Compound; Space group; System; Functional; Remark; Result
THF⁺/NbF₅⁻ ion-pair formation from gas-phase NbF₅(thf) by electron impact, e⁻ + NbF₅(thf) → NbF₅⁻ + THF⁺ + e⁻; -; thf: tetrahydrofuran; ωB97M-V//ωB97X-D3(BJ); not checked against measurements; thermochemical threshold energy at 0 K 8.46 eV
Al₃Ru₂; I4/mmm; Ru-site Re (Re_Ru), chemical potentials bounded by the elemental phases or spontaneous vacancy formation, competing compounds not considered; RPBE on r2SCAN geometries; not checked against measurements; "solution energy (Ru-rich, Re from bulk Re) 1.79 eV; solution energy (Al-rich, Re from bulk Re) 0.10 eV"
an extra Ar atom in amorphous Ti35Si22N43; -; in one cell, at the most stable site, with nearby atoms Ti 2.83, N 2.90, N 2.91, N 3.03, Ti 3.15, N 3.21, Si 3.25, Ti 3.46 Å away; r²SCAN; a learned potential made the glass; "vibrational frequency of Ar in the fixed host (lowest of three modes) 57 cm⁻¹; vibrational frequency of Ar in the fixed host (middle of three modes) 139 cm⁻¹; vibrational frequency of Ar in the fixed host (highest of three modes) 180 cm⁻¹"
cobalt disilicide; Fm3̄m; vacancy-assisted Ni migration, Ni on an Si site next to an Si vacancy, the lowest-energy complex having Ni shifted to Co's site, μ limits set by elemental references or spontaneous vacancies, other phases excluded; r²SCAN; "this method missed its lab check; an upper bound; a lower path may be missing; diffusion in real samples may be far faster"; "activation energy of diffusion with equilibrium vacancies (Co-rich) 2.79 eV; activation energy of diffusion with equilibrium vacancies (Si-rich) 3.40 eV"
Si(100)(2×1) with two H atoms per dimer (one on each Si); -; "etch step H2O2(g) → H2O (near the surface, with no covalent bond to it) + O (on the site's neighbour Si and a further Si), with the surface's Si-Si parted (the first reaction of H2O2 near the Si-Si back bond of (*Si)2(*SiH)SiH; biaxially strained by -2%), 1.14 nm² supercell"; transition-state theory on r2SCAN+rVV10; "this method missed its lab check on barriers; another bond may react more easily"; "log10 of the rate of crossing the barrier in s⁻¹ (from the gas at 1 Torr, per free site, 25 °C) -6.1; log10 of the rate of crossing the barrier in s⁻¹ (from the gas at 1 Torr, per free site, 250 °C) -2.3; log10 of the rate of crossing the barrier in s⁻¹ (from the gas at 1 Torr, per free site, 600 °C) -0.1; log10 of the rate constant of crossing the barrier in s⁻¹ (from the adsorbed state, 25 °C) 0.0; log10 of the rate constant of crossing the barrier in s⁻¹ (from the adsorbed state, 250 °C) 5.3; log10 of the rate constant of crossing the barrier in s⁻¹ (from the adsorbed state, 600 °C) 8.2"
cubic yttria; -; native O interstitial (Oᵢ), total spin moment of 1 μB in the +1 charge state and 0 μB in the 0 charge state; HISS; "the host also self-traps holes; from an extrapolated curve; such barriers missed their lab check, and real ones can be far lower"; "classical capture barrier from the configuration-coordinate curves (hole capture at charge 0) 0.03 eV; Marcus capture barrier (hole capture at charge 0) 0.03 eV"
gallium nitride; -; P–Li complex (P_N–Li_Ga), charge -1, spin 1/2, about C3v symmetry, nucleus: Ga with 4 N at 1.94 to 1.95 Å, 4.72 Å from the atom with the most spin, mean of 6 alike; HSE06; -; "quadrupole coupling eQVzz/h of ⁶⁹Ga 1.93 MHz; field-gradient asymmetry η 0.74; net spin on the atom (in its Voronoi cell) 0.001 electrons; net d spin on the atom (in its PAW sphere) 0.001 electrons"
amorphous In₂O₃; -; "In atom (with a share of the trapped electrons; neighbours O at 2.09, 2.12, 2.27 and 2.38 Å; nearest metal In at 3.05 Å; 1.94 Å from the defect) at an O vacancy holding one H (charge -1; as H on metal; the missing O was bonded to 4 In; nearest metals In at 1.9 Å, In at 2.2 Å, In at 2.4 Å, In at 2.4 Å and In at 3.4 Å)"; r²SCAN; "a learned potential made the glass; it may ionize in a larger cell; metals trap two of the electrons, and in HSE06 such forms are almost never as stable as charge +1; includes a lasting rearrangement of the glass"; gain of s electrons in the atom's sphere (relative to the same atom without the defect) 0.11
W(110) with no preadsorbed species; -; band of the symmetric C-H stretch of CH3 bonded to Si (one mode per cell) at the reacting site after the step SiMe3(NMe2) → SiMe3* + NMe2*, 1.1 nm² supercell; r2SCAN+rVV10; the product may have lower forms; "mean length of the stretching bonds 1.096 Å; Cartesian force constant between the bond's two atoms (along the bond) 29.7 eV/Å²"
indium arsenide; -; Al at an interstitial site (Alᵢ), defect charge of +3; r²SCAN; -; "distance from Al to As (the 4 nearest As) 2.54 Å; distance from Al to In (the 6 nearest In) 3.26 Å"
reaction SiHCl3* → SiHCl2* + Cl* on Si-terminated IrSi(011) (axes b < a < c) precovered with 2.5 CH2CHCH2 per nm²; -; 1.57 nm² surface supercell; optB88-vdW//rev-vdW-DF2; not checked against measurements; reaction energy (each species adsorbed separately) -0.99 eV
hydroxylated wurtzite ZnO(0001) surface with 5.6 OH per nm² in bridge sites; -; "surface Zn atom (bonded to 4 O; 1.3 Å below the adsorbate-free surface's top heavy atom; Zn-O 1.95 to 2.03 Å) beside the adsorbed product of the step OH* + AcOH → OAc* + H2O, surface concentration Γ = 0.92 nm⁻²"; PBEsol ΔSCF on r2SCAN+rVV10 geometries; "the slab has an unscreened polarization field; the slab's own field lowers the top's lines by roughly 0.2 eV against the substrate's; the product may have lower forms"; core-level Zn 2p3/2 binding-energy shift (relative to the substrate's own line) 0.22 eV
WF₆* → WF₅* + F* on the Si-terminated tetragonal WSi₂(112) surface with 4.8 CH₃/nm² preadsorbed; -; 1.24 nm² surface supercell; harmonic transition-state theory on r2SCAN+rVV10//rev-vdW-DF2; "the same calculation in rev-vdW-DF2 missed its lab check on clean surfaces' barriers; the layer rearranges into a higher form than its reference, and a lower one may exist; DFT didn't follow the whole path; may be too fast, as any rise to the separated fragments isn't counted"; "log10 of the forward rate constant in s⁻¹ (200 °C) -7.6; log10 of the forward rate constant in s⁻¹ (300 °C) -4.1; log10 of the forward rate constant in s⁻¹ (400 °C) -1.7; log10 of the reaction probability per collision from the gas (300 °C, if the layer doesn't block it) -14.9"
fluorine-terminated m-HfO₂(1̄11) with a F surface density of 18.3 nm⁻²; -; ligand transfer F* + SnCl4 → Cl* + SnFCl3, which hands Cl to a top Hf atom (originally bonded to 5 F and 3 O), surface unit cell of 1.31 nm²; ωB97M-V//r2SCAN+rVV10; "not checked against measurements; the starting site has a lower form; the surface is metastable, as it has a lower form"; "adsorption energy before reaction (negative if bound) -0.60 eV; reaction energy (from the separated reactants to the separated products) 0.74 eV; reaction energy (from the separated reactants to the adsorbed products, before desorption) -0.51 eV; desorption energy of the gaseous product 1.25 eV"
amorphous In-Ga oxide (In:Ga = 1:2); -; "O atom (bonded to 4 Ga; to 3 Ga without the defect; 3.19 Å from the defect) at an O vacancy (charge 0; the missing O was bonded to 2 Ga; nearest metals Ga at 1.6 Å, Ga at 1.7 Å, Ga at 2.6 Å, In at 3.3 Å and In at 3.5 Å)"; HSE06 on r2SCAN geometries; "such values missed their lab check; a learned potential made the glass"; quadrupole coupling C_Q of ¹⁷O -4.10 MHz
bare Ta(110) facet; -; reaction SiCl4 → SiCl3* + Cl* (dissociative adsorption), surface cell area 1.23 nm²; r2SCAN+rVV10; -; "zero-point correction to the activation barrier (from the adsorbed state) -0.02 eV; zero-point correction to the transition-state energy (relative to the separated reactants) -0.02 eV; zero-point correction to the adsorption energy before reaction 0.00 eV"